{"formula": "Mg5OSe4", "sg": "I-4m2, tetragonal", "xc": "optB86b-vdW", "electron effective mass [m_e]": 0.20}
{"formula": "full-Heusler MnCo2Sn", "case": "+3% biaxial strain in the (001) plane", "xc": "DFT-PBEsol", "density of states N(E) averaged over approximately EF ± 0.2 eV [states/eV per atom]": 0.362, "mean Fermi speed [10⁵ m/s]": 4.950, "spin polarization P close to the Fermi level [%]": 74.27, "highest spin magnetic moment among all atomic sites [μ_B]": 3.188, "strain energy per atom [meV per atom]": 16.07, "mean in-plane normal stress in the tension-positive convention [GPa]": 6.767, "experimental value": "unstrained MnCo2Sn (L2_1, Fm-3m): ordered moment 4 μB (for Mn)"}
{"formula": "Mg4Mn4Si3Ge", "sg": "I4mm", "case": "+1.5% uniaxial strain along [110], other dimensions held", "xc": "hybrid DFT (HSE06)", "remark": "not the ground state", "net spin moment [Bohr magnetons per atom]": 1.37}
{"formula": "D0a TiCu3", "case": "-1% uniaxial strain along [100]", "xc": "PET-OMAD-S (machine-learned potential)", "remark": "without LO-TO splitting", "highest-frequency Γ mode without LO–TO splitting [1/cm]": 275}
{"formula": "MgLa2TiO6", "sg": "C2/m", "xc": "r²SCAN+D3(BJ)", "lowest zone-center optical phonon frequency (negative if imaginary) [1/cm]": 83.96, "direction-averaged optical dielectric constant": 4.860, "mean long-wavelength refractive index": 2.204}
{"formula": "AuAlO2 (gold aluminum oxide)", "sg": "Pna21, orthorhombic", "xc": "DFT (r2SCAN)", "formation enthalpy [eV/atom]": -1.87}
{"formula": "CaCu2SiS4", "sg": "I-42m, tetragonal", "xc": "DFT (r2SCAN)", "remark": "without LO-TO splitting", "highest-frequency Γ mode without LO–TO splitting [1/cm]": 515}
{"formula": "Cu2SiS3", "sg": "Imm2", "xc": "PET-OMat-S (machine-learned potential)", "polycrystalline shear modulus in the Voigt-Reuss-Hill approximation [GPa]": 34.65, "aggregate Young's modulus Y (VRH) [GPa]": 90.68, "Poisson's ratio from the Hill-averaged bulk and shear moduli": 0.308, "polycrystalline longitudinal elastic wave velocity vl [km/s]": 5.662, "vt (polycrystal) [km/s]": 2.980, "Debye characteristic temperature from elastic data [K]": 379.8}